Ag3F2(10-10) slab in P63/mmc / the study of adsorption in HSE06+D4 (starting from r²SCAN+rVV10's structures) / adsorption energy of H by HSE06+D4: -0.46 eV
CuTaN2 in Pna21, (100) surface, slab: large / the study of adsorption in HSE06+D4 (starting from r²SCAN's structures) / adsorption energy of H by HSE06+D4: -0.64 eV
Ni2B(211) slab in I4/mcm / the study of adsorption in HSE06+D4 (starting from r²SCAN's structures) / adsorption energy of H by HSE06+D4: -0.74 eV / adsorption energy of CO by HSE06+D4: -2.06 eV / adsorption energy of H less that of CO by HSE06+D4: 1.32 eV
orthorhombic PtGe(011) slab / the study of adsorption in HSE06+D4 (starting from r²SCAN's structures) / adsorption energy of H by HSE06+D4: -0.37 eV / adsorption energy of CO by HSE06+D4: -0.82 eV / adsorption energy of H less that of CO by HSE06+D4: 0.45 eV
Hf3Sc2CN4(001) slab in I4/mmm / the study of adsorption in HSE06+D4 (starting from r²SCAN's structures) / adsorption energy of H by HSE06+D4: 0.33 eV
AuV3B5(0001) slab in P-3m1 / the study of adsorption in HSE06+D4 (starting from r²SCAN's structures) / adsorption energy of H by HSE06+D4: 0.17 eV / adsorption energy of CO by HSE06+D4: -0.62 eV / adsorption energy of H less that of CO by HSE06+D4: 0.79 eV
Ga5AgBa4Se12(110) slab in P-4 / the study of adsorption in HSE06+D4 (starting from r²SCAN+rVV10's structures) / adsorption energy of H by HSE06+D4: 0.94 eV
Ga7Ru8Ta2Ge(001) slab in Amm2 / the study of adsorption in HSE06+D4 (starting from r²SCAN's structures) (remark: on one of two sides that nearly tie) / adsorption energy of H by HSE06+D4: -0.57 eV / adsorption energy of CO by HSE06+D4: -0.40 eV / adsorption energy of H less that of CO by HSE06+D4: -0.17 eV